{"compound": "Sc2Al2GeO8", "space_group": "C2/m", "method": "HSE06", "remark": "doubtful: it includes the strain energy of another functional's geometry", "ΔE_mix vs. C2/m Al4GeO8 and C2/m Sc4GeO8 [meV/atom]": 73.59}